Computed values

- slab model of the orthorhombic Pca21 Hf0.5Zr0.5O2 (111) surface (free-standing, 5 cation layers), 4 H2O adsorbed per side and 1 H⁺ moved to the negative side from the positive side for every 45 Å², alternately stacked Hf and Zr planes, polar direction parallel to c: r²SCAN+rVV10 (remark: not checked against measurements; some molecules are loosely bound and turn easily; sensitive to the arrangement of H; the k-mesh can miss a band edge) electron affinity (positive polarization face) 1.74 eV
- freestanding rutile-type TiO2 (P42/mnm) nanosheet with (100) faces and a thickness of 6 cation layers, 2×2 cell, 1 × (3 O replaced by 2 N) on each face per 54 Å² cell: one-shot HSE06 on r²SCAN+rVV10 orbitals and geometries (remark: not checked against measurements; one-shot gaps come out too wide in this compound; the k-mesh can miss a band edge) electron affinity (E_vac − bulk EC), higher-E_vac face 4.27 eV, bulk-referenced electron affinity (lower-vacuum-level side) 4.22 eV
- a free-standing (001) film of 6 cation layers cut from monoclinic (P21/c) ZrO2, with 3 H2O taken up on each face per 27 Å² cell: r²SCAN+rVV10 (remark: not checked against measurements; sensitive to the arrangement of H; the k-mesh can miss a band edge) electron affinity measured from the bulk EC to the mean of the two surface vacuum levels 1.97 eV
- slab model of the orthorhombic Pca21 HfO2 (001) surface (free-standing, 6 cation layers), polar axis: c, cell area: 26 Å², H2O uptake: 1 per face per cell, face labels: as-cut polarization: HSE06 on r²SCAN+rVV10 geometries (remark: not checked against measurements; the film left that phase as it relaxed, and what it became depends on the search; sensitive to the arrangement of H; the k-mesh can miss a band edge) electron affinity (positive polarization face) 1.56 eV